Simulation summary

* Bi2Mo3O12 [P21/c], Bi vacancy, site 4e at 0.09 0.13 0.42, in the growth that favours it most: r2SCAN with HSE06 band edges (remark: further charges may be stable) formation energy in the +3 charge state with the Fermi level at the valence band maximum 2.67 eV, formation energy in the +2 charge state with the Fermi level at the valence band maximum 2.83 eV, formation energy in the +1 charge state with the Fermi level at the valence band maximum 3.58 eV, formation energy in the 0 charge state with the Fermi level at the valence band maximum 4.78 eV, formation energy in the -1 charge state with the Fermi level at the valence band maximum 6.28 eV, formation energy in the -3 charge state with the Fermi level at the valence band maximum 8.05 eV
* Ba$_{2}$CaWO$_{6}$ [I4/m, No. 87], F substituting for O, Wyck. 8h, x/a = 0.24, y/b = 0.3, z/c = 0, allowed chemical potentials that minimize the defect's E$_{f}$: r2SCAN with HSE06 band edges (remark: further charges may be stable) formation energy in the +1 charge state with the Fermi level at the valence band maximum -2.94 eV, formation energy in the 0 charge state with the Fermi level at the valence band maximum 0.85 eV
* Bi$_{3}$In$_{4}$S$_{10}$ [P$\bar{1}$, No. 2], missing S atom, Wyckoff 2i, x = 0.37, y = 0.52, z = 0.9, growth conditions giving the defect its lowest formation energy: r2SCAN with HSE06 band edges (remark: further charges may be stable) formation energy in the +4 charge state with the Fermi level at the valence band maximum -1.89 eV, formation energy in the +3 charge state with the Fermi level at the valence band maximum -1.07 eV, formation energy in the +2 charge state with the Fermi level at the valence band maximum -0.47 eV, formation energy in the +1 charge state with the Fermi level at the valence band maximum 0.47 eV, formation energy in the 0 charge state with the Fermi level at the valence band maximum 0.90 eV, formation energy in the -1 charge state with the Fermi level at the valence band maximum 2.04 eV
* ZnBe$_{2}$S$_{3}$ [Fdd2, No. 43], Pm substituting for Zn, growth conditions giving the lowest defect formation energy: r2SCAN with HSE06 band edges (remark: further charges may be stable) formation energy in the +1 charge state with the Fermi level at the valence band maximum 0.40 eV, formation energy in the 0 charge state with the Fermi level at the valence band maximum 3.60 eV, formation energy in the -1 charge state with the Fermi level at the valence band maximum 7.90 eV, formation energy in the -2 charge state with the Fermi level at the valence band maximum 12.37 eV
* Ba$_{2}$AsSe$_{3}$Br [Pnma, No. 62], La substituting for Ba, growth environment most conducive to this defect, lattice site 4c (0.16, 0.25, 0.69): r2SCAN+rVV10 with HSE06 band edges formation energy in the +1 charge state with the Fermi level at the valence band maximum -0.53 eV, formation energy in the -1 charge state with the Fermi level at the valence band maximum 3.35 eV
* Sm2Ti2O5S2 [I4/mmm], Sm vacancy, in the growth that favours it most: r2SCAN with HSE06 band edges (remark: further charges may be stable) formation energy in the +1 charge state with the Fermi level at the valence band maximum 2.17 eV, formation energy in the -1 charge state with the Fermi level at the valence band maximum 4.19 eV, formation energy in the -3 charge state with the Fermi level at the valence band maximum 5.56 eV
* Cu$_{2}$GeS$_{3}$ [Imm2, No. 44], Sb substituting for Ge, growth conditions giving the lowest defect formation energy: r2SCAN with HSE06 band edges formation energy in the -1 charge state with the Fermi level at the valence band maximum 1.76 eV
* La$_{3}$SbO$_{3}$ [C2/m, No. 12], Cl substituting for O, Wyckoff 4i, x = 0.06, y = 0, z = 0.2, growth conditions giving the defect its lowest formation energy: r2SCAN with HSE06 band edges formation energy in the +1 charge state with the Fermi level at the valence band maximum 0.91 eV, formation energy in the 0 charge state with the Fermi level at the valence band maximum 1.36 eV
* LiBeN [P2$_{1}$/c, No. 14], native Be interstitial, growth conditions giving the lowest defect formation energy: r2SCAN with HSE06 band edges formation energy in the +2 charge state with the Fermi level at the valence band maximum -2.51 eV
* Ca$_{3}$AlP$_{3}$ [Pnma, No. 62], Li substituting for Ca, growth environment most conducive to this defect, lattice site 4c (0.27, 0.25, 0.29): r2SCAN with HSE06 band edges formation energy in the +1 charge state with the Fermi level at the valence band maximum 0.95 eV, formation energy in the 0 charge state with the Fermi level at the valence band maximum 1.04 eV, formation energy in the -1 charge state with the Fermi level at the valence band maximum 1.40 eV
* GeSiS$_{3}$ [P2$_{1}$/c, No. 14], missing S atom, 4e position (0.51, 0.74, 0.8), grown under conditions most conducive to this defect: r2SCAN+rVV10 with HSE06 band edges (remark: further charges may be stable) formation energy in the +2 charge state with the Fermi level at the valence band maximum -0.03 eV, formation energy in the 0 charge state with the Fermi level at the valence band maximum 2.07 eV, formation energy in the -1 charge state with the Fermi level at the valence band maximum 4.33 eV, formation energy in the -2 charge state with the Fermi level at the valence band maximum 6.45 eV
* ordered Sn$_{0.75}$Ge$_{0.25}$O$_{2}$ [Immm, No. 71], Sn-on-Ge antisite defect, growth conditions giving the lowest defect formation energy: r2SCAN with HSE06 band edges (remark: Its formation energy is below zero at every Fermi level, so either the crystal takes up this defect in bulk, or a competing phase that would limit it isn't listed) formation energy in the 0 charge state with the Fermi level at the valence band maximum -0.24 eV
* CuInSiS$_{4}$ [I$\bar{4}$, No. 82], F substituting for S, growth conditions giving the lowest defect formation energy: r2SCAN with HSE06 band edges formation energy in the +1 charge state with the Fermi level at the valence band maximum -0.17 eV, formation energy in the 0 charge state with the Fermi level at the valence band maximum 1.51 eV, formation energy in the -1 charge state with the Fermi level at the valence band maximum 3.49 eV, formation energy in the -2 charge state with the Fermi level at the valence band maximum 6.72 eV, formation energy in the -3 charge state with the Fermi level at the valence band maximum 9.48 eV
* LaBiCu$_{2}$O$_{2}$S$_{2}$ [P4mm, No. 99], missing Cu atom, growth conditions giving the lowest defect formation energy: r2SCAN with HSE06 band edges formation energy in the 0 charge state with the Fermi level at the valence band maximum 0.99 eV, formation energy in the -1 charge state with the Fermi level at the valence band maximum 1.01 eV
* beta-CaB$_{4}$O$_{7}$, missing B atom, 4b lattice site, (x, y, z) = (0.25, 0.82, 0.02), growth limit where this defect forms most easily: r2SCAN with HSE06 band edges (remark: further charges may be stable) formation energy in the +3 charge state with the Fermi level at the valence band maximum 2.13 eV, formation energy in the +2 charge state with the Fermi level at the valence band maximum 2.44 eV, formation energy in the +1 charge state with the Fermi level at the valence band maximum 3.41 eV, formation energy in the 0 charge state with the Fermi level at the valence band maximum 5.29 eV, formation energy in the -1 charge state with the Fermi level at the valence band maximum 6.98 eV, formation energy in the -2 charge state with the Fermi level at the valence band maximum 8.97 eV
* wurtzite InSb [P63mc], In vacancy, in the growth that favours it most: r2SCAN+rVV10 with HSE06 band edges (remark: further charges may be stable) formation energy in the +1 charge state with the Fermi level at the valence band maximum 2.10 eV, formation energy in the -1 charge state with the Fermi level at the valence band maximum 2.51 eV, formation energy in the -2 charge state with the Fermi level at the valence band maximum 2.64 eV
* high-temperature clinoenstatite (MgSiO3) [C2/c], Al on Si's site, in the growth that favours it most: r2SCAN with HSE06 band edges formation energy in the +2 charge state with the Fermi level at the valence band maximum 1.92 eV, formation energy in the 0 charge state with the Fermi level at the valence band maximum 2.16 eV, formation energy in the -1 charge state with the Fermi level at the valence band maximum 3.79 eV
* InAsSe3 [C2/m], Se on In's site, in the growth that favours it most: r2SCAN+rVV10 with HSE06 band edges formation energy in the +1 charge state with the Fermi level at the valence band maximum 0.27 eV, formation energy in the 0 charge state with the Fermi level at the valence band maximum 0.34 eV, formation energy in the -1 charge state with the Fermi level at the valence band maximum 0.70 eV
* ordered Mg$_{0.2}$Cd$_{0.8}$Te [I$\bar{4}$m2, No. 119], Fe substituting for Mg, growth conditions giving the lowest defect formation energy: r2SCAN+rVV10 with HSE06 band edges formation energy in the +1 charge state with the Fermi level at the valence band maximum 0.00 eV, formation energy in the 0 charge state with the Fermi level at the valence band maximum 0.51 eV, formation energy in the -1 charge state with the Fermi level at the valence band maximum 2.30 eV
* ordered CuAlTe$_{0.5}$Se$_{1.5}$ [C2, No. 5], missing Se atom, growth environment most conducive to this defect, lattice site 4c (0.25, 0.26, 0.75): r2SCAN with HSE06 band edges (remark: further charges may be stable) formation energy in the +2 charge state with the Fermi level at the valence band maximum 1.40 eV, formation energy in the +1 charge state with the Fermi level at the valence band maximum 2.73 eV, formation energy in the 0 charge state with the Fermi level at the valence band maximum 2.34 eV, formation energy in the -1 charge state with the Fermi level at the valence band maximum 3.77 eV, formation energy in the -2 charge state with the Fermi level at the valence band maximum 5.77 eV, formation energy in the -3 charge state with the Fermi level at the valence band maximum 8.85 eV
* CuAlTeSe [Cc, No. 9], N substituting for Te, growth conditions giving the lowest defect formation energy: r2SCAN with HSE06 band edges formation energy in the 0 charge state with the Fermi level at the valence band maximum 3.17 eV, formation energy in the -1 charge state with the Fermi level at the valence band maximum 3.24 eV
* CaGeO$_{3}$ perovskite [Pnma, No. 62], H interstitial, growth conditions giving the lowest defect formation energy: r2SCAN with HSE06 band edges formation energy in the +1 charge state with the Fermi level at the valence band maximum -1.38 eV, formation energy in the 0 charge state with the Fermi level at the valence band maximum 2.48 eV
* Tl3Cu3Ta2S8 [C2], Tl on Cu's site, site 4c at 0.13 0.25 0.68, in the growth that favours it most: r2SCAN+rVV10 with HSE06 band edges (remark: further charges may be stable) formation energy in the +2 charge state with the Fermi level at the valence band maximum 0.59 eV, formation energy in the 0 charge state with the Fermi level at the valence band maximum 1.31 eV
* Ba$_{2}$VN$_{3}$ [Cmce, No. 64], C substituting for N, 8e position (0.25, 0.28, 0.25), grown under conditions most conducive to this defect: r2SCAN with HSE06 band edges (remark: further charges may be stable) formation energy in the 0 charge state with the Fermi level at the valence band maximum 1.61 eV, formation energy in the -1 charge state with the Fermi level at the valence band maximum 2.52 eV
* CaAgSbTe$_{3}$ [P2$_{1}$/m, No. 11], missing Te atom, 2e position (0.74, 0.25, 0.99), grown under conditions most conducive to this defect: r2SCAN+rVV10 with HSE06 band edges (remark: further charges may be stable) formation energy in the +2 charge state with the Fermi level at the valence band maximum 0.88 eV, formation energy in the +1 charge state with the Fermi level at the valence band maximum 1.68 eV, formation energy in the 0 charge state with the Fermi level at the valence band maximum 1.62 eV
* KPt$_{2}$S$_{3}$ [R$\bar{3}$m, No. 166], As substituting for S, growth conditions giving the lowest defect formation energy: r2SCAN with HSE06 band edges formation energy in the +1 charge state with the Fermi level at the valence band maximum 0.70 eV, formation energy in the 0 charge state with the Fermi level at the valence band maximum 1.29 eV, formation energy in the -1 charge state with the Fermi level at the valence band maximum 2.36 eV
* Na$_{6}$MgS$_{4}$ [P6$_{3}$mc, No. 186], native S interstitial, growth conditions giving the lowest defect formation energy: r2SCAN with HSE06 band edges formation energy in the +2 charge state with the Fermi level at the valence band maximum -0.10 eV, formation energy in the +1 charge state with the Fermi level at the valence band maximum 0.15 eV, formation energy in the 0 charge state with the Fermi level at the valence band maximum 0.73 eV, formation energy in the -1 charge state with the Fermi level at the valence band maximum 3.25 eV, formation energy in the -2 charge state with the Fermi level at the valence band maximum 5.81 eV
* Ag2GeTe2S [Cmc21], N on Te's site, in the growth that favours it most: r2SCAN+rVV10 with HSE06 band edges formation energy in the 0 charge state with the Fermi level at the valence band maximum 3.39 eV, formation energy in the -1 charge state with the Fermi level at the valence band maximum 3.44 eV
* GaS [R$\bar{3}$m, No. 166], Br substituting for S, growth conditions giving the lowest defect formation energy: r2SCAN+rVV10 with HSE06 band edges (remark: further charges may be stable) formation energy in the +1 charge state with the Fermi level at the valence band maximum -0.13 eV, formation energy in the 0 charge state with the Fermi level at the valence band maximum 1.67 eV, formation energy in the -1 charge state with the Fermi level at the valence band maximum 3.34 eV, formation energy in the -2 charge state with the Fermi level at the valence band maximum 5.84 eV, formation energy in the -3 charge state with the Fermi level at the valence band maximum 8.43 eV
* In$_{2}$SnO$_{5}$ [Cmcm, No. 63], missing O atom, 8f position, fractional coordinates 0, 0.05, 0.12, synthesis conditions most favouring the defect: r2SCAN with HSE06 band edges formation energy in the +2 charge state with the Fermi level at the valence band maximum -3.65 eV
* bronze-phase TiO$_{2}$, Cl substituting for O, Wyckoff 4i, x = 0.13, y = 0, z = 0.5, growth conditions giving the defect its lowest formation energy: r2SCAN with HSE06 band edges (remark: further charges may be stable) formation energy in the +1 charge state with the Fermi level at the valence band maximum -2.68 eV, formation energy in the 0 charge state with the Fermi level at the valence band maximum 1.25 eV
* ordered CuIn$_{0.5}$Ga$_{0.5}$TeSe [C2, No. 5], Pr substituting for In, growth conditions giving the lowest defect formation energy: r2SCAN+rVV10 with HSE06 band edges formation energy in the 0 charge state with the Fermi level at the valence band maximum 1.50 eV, formation energy in the -1 charge state with the Fermi level at the valence band maximum 2.94 eV, formation energy in the -2 charge state with the Fermi level at the valence band maximum 3.96 eV